First-principles data

VReS4 [P-6m2], at 6 GPa; rev-vdW-DF2; density of states within about 0.2 eV of the Fermi level 0.764 states/eV per atom
ordered LiCl0.5I0.5 [P4mm, tetragonal]; PBE+D3(BJ); lowest optical phonon at the zone centre (negative if imaginary) 114.4 cm⁻¹; mean electronic relative permittivity 3.489; long-wavelength refractive index (mean over directions) 1.868; birefringence (extraordinary less ordinary index) 0.061